First-principles data

## AlVMoO<sub>7</sub> in No. 62
r2SCAN meta-GGA results
rms displacement of Al along the a axis at 298 K: 0.072 Å
u<sub>rms</sub>(Al) along b at 298 K: 0.074 Å
rms displacement of Al along c at 298 K: 0.077 Å
rms displacement of V along the a axis at 298 K: 0.095 Å
u<sub>rms</sub>(V) along b at 298 K: 0.064 Å
rms displacement of V along c at 298 K: 0.079 Å

## Zn<sub>2</sub>CoTeO<sub>6</sub> in No. 15
r²SCAN+U results
rms displacement of Zn along the a axis at 298 K: 0.081 Å
u<sub>rms</sub>(Zn) along b at 298 K: 0.081 Å
rms displacement of Zn along c at 298 K: 0.079 Å
rms displacement of Co along the a axis at 298 K: 0.095 Å
u<sub>rms</sub>(Co) along b at 298 K: 0.067 Å
rms displacement of Co along c at 298 K: 0.064 Å

## AgCd<sub>2</sub>GaS<sub>4</sub> in No. 121
r2SCAN meta-GGA results
rms displacement of Ag along c at 298 K: 0.184 Å
rms vibrational amplitude of silver in a direction perpendicular to c at 298 K: 0.163 Å
rms displacement of Cd along c at 298 K: 0.133 Å
rms vibrational amplitude of cadmium in a direction perpendicular to c at 298 K: 0.130 Å
rms displacement of Ga along c at 298 K: 0.102 Å
rms vibrational amplitude of gallium in a direction perpendicular to c at 298 K: 0.106 Å

## CaLaBiFeO<sub>6</sub> in No. 7
r²SCAN+U results
rms displacement of O along the a axis at 298 K: 0.093 Å
u<sub>rms</sub>(O) along b at 298 K: 0.094 Å
rms displacement of O along c at 298 K: 0.097 Å

## Ba<sub>3</sub>SrMg<sub>2</sub>Si<sub>4</sub>O<sub>14</sub> in No. 8
r2SCAN meta-GGA results
rms displacement of Mg along the a axis at 298 K: 0.074 Å
u<sub>rms</sub>(Mg) along b at 298 K: 0.076 Å
rms displacement of Mg along c at 298 K: 0.086 Å
rms displacement of Si along the a axis at 298 K: 0.072 Å
u<sub>rms</sub>(Si) along b at 298 K: 0.072 Å
rms displacement of Si along c at 298 K: 0.070 Å

## V2O3(SeO4)2 in C2/c
r2SCAN meta-GGA results
rms displacement of O along the a axis at 298 K: 0.111 Å
u<sub>rms</sub>(O) along b at 298 K: 0.110 Å
rms displacement of O along c at 298 K: 0.112 Å

## wurtzite cadmium monoxide
r2SCAN meta-GGA results
rms displacement of Cd along c at 298 K: 0.133 Å
rms vibrational amplitude of cadmium in a direction perpendicular to c at 298 K: 0.115 Å
rms displacement of O along c at 298 K: 0.132 Å
rms vibrational amplitude of oxygen in a direction perpendicular to c at 298 K: 0.113 Å

## Sc<sub>2</sub>(HPO<sub>3</sub>)<sub>3</sub> in No. 176
r2SCAN meta-GGA results
rms displacement of Sc along c at 298 K: 0.076 Å
rms vibrational amplitude of scandium in a direction perpendicular to c at 298 K: 0.128 Å
rms displacement of H along c at 298 K: 0.196 Å
rms vibrational amplitude of hydrogen in a direction perpendicular to c at 298 K: 0.187 Å
rms displacement of P along c at 298 K: 0.100 Å
rms vibrational amplitude of phosphorus in a direction perpendicular to c at 298 K: 0.114 Å

## CaCu<sub>2</sub>O<sub>3</sub> in No. 59
r2SCAN meta-GGA results
rms displacement of O along the a axis at 298 K: 0.085 Å
u<sub>rms</sub>(O) along b at 298 K: 0.094 Å
rms displacement of O along c at 298 K: 0.123 Å

## BaCaMgAs2 in Cmc21
r²SCAN+rVV10 results
rms displacement of Mg along the a axis at 298 K: 0.092 Å
u<sub>rms</sub>(Mg) along b at 298 K: 0.097 Å
rms displacement of Mg along c at 298 K: 0.113 Å
rms displacement of As along the a axis at 298 K: 0.085 Å
u<sub>rms</sub>(As) along b at 298 K: 0.093 Å
rms displacement of As along c at 298 K: 0.105 Å

## RbSm<sub>2</sub>CuSe<sub>4</sub> in No. 63
r²SCAN+rVV10 results
rms displacement of Cu along the a axis at 298 K: 0.129 Å
u<sub>rms</sub>(Cu) along b at 298 K: 0.122 Å
rms displacement of Cu along c at 298 K: 0.114 Å
rms displacement of Se along the a axis at 298 K: 0.090 Å
u<sub>rms</sub>(Se) along b at 298 K: 0.100 Å
rms displacement of Se along c at 298 K: 0.106 Å

## RbTbCdTe3 in Cmcm
r²SCAN+rVV10 results
rms displacement of Cd along the a axis at 298 K: 0.126 Å
u<sub>rms</sub>(Cd) along b at 298 K: 0.153 Å
rms displacement of Cd along c at 298 K: 0.119 Å
rms displacement of Te along the a axis at 298 K: 0.113 Å
u<sub>rms</sub>(Te) along b at 298 K: 0.126 Å
rms displacement of Te along c at 298 K: 0.119 Å

## β′-lithium nickel phosphate
r²SCAN+U results
rms displacement of Li along the a axis at 298 K: 0.155 Å
u<sub>rms</sub>(Li) along b at 298 K: 0.103 Å
rms displacement of Li along c at 298 K: 0.095 Å
rms displacement of Ni along the a axis at 298 K: 0.073 Å
u<sub>rms</sub>(Ni) along b at 298 K: 0.064 Å
rms displacement of Ni along c at 298 K: 0.066 Å

## MgIn<sub>6</sub>WO<sub>12</sub> in No. 2
r²SCAN+U results
rms displacement of Mg along the a axis at 298 K: 0.070 Å
u<sub>rms</sub>(Mg) along b at 298 K: 0.073 Å
rms displacement of Mg along c at 298 K: 0.072 Å
rms displacement of In along the a axis at 298 K: 0.066 Å
u<sub>rms</sub>(In) along b at 298 K: 0.066 Å
rms displacement of In along c at 298 K: 0.065 Å

## Cu<sub>2</sub>GaAlO<sub>4</sub> in No. 164
r2SCAN meta-GGA results
rms displacement of O along c at 298 K: 0.060 Å
rms vibrational amplitude of oxygen in a direction perpendicular to c at 298 K: 0.067 Å

## NiScF5 in C2/c
r²SCAN+U results
rms displacement of F along the a axis at 298 K: 0.117 Å
u<sub>rms</sub>(F) along b at 298 K: 0.114 Å
rms displacement of F along c at 298 K: 0.122 Å